DFT results

Ca3Ga2O6 (I4/mmm) by GW (G0W0 from PBEsol) => computed lowest direct band-gap energy E_dir 4.239 eV
CaAg2Se2 (P-3m1) by DD-r2SCANH => computed lowest direct band-gap energy E_dir 1.808 eV
CsPbCO₃F (P6̄m2), biaxially strained by +1.5% in the (0001) plane by LDA => computed lowest direct band-gap energy E_dir 3.785 eV
InAl₂BP₄ (R3m), lattice parameters set to InAl₂BAs₄ values by GGA-PBEsol (remark: doubtful: the gap is so narrow that the bands may be crossed or inverted) => computed lowest direct band-gap energy E_dir 0.136 eV
Ba2PbGeO6 (P21) by r²SCAN => computed lowest direct band-gap energy E_dir 2.245 eV
KAsTe₂ (R3m) by evGW@r2SCAN => computed lowest direct band-gap energy E_dir 1.939 eV
lithium lead iodide Li₂PbI₄ (C2/m) by HSE06 => computed lowest direct band-gap energy E_dir 3.655 eV
pyrite-type MgSe₂ by r²SCAN => computed lowest direct band-gap energy E_dir 2.172 eV